Formula  Theory  Remark  Total dielectric constant (electronic + ionic)
amorphous Al18.5Ta11.1Mg7.4O63  DFT-r2SCAN  a learned potential made the glass  12.7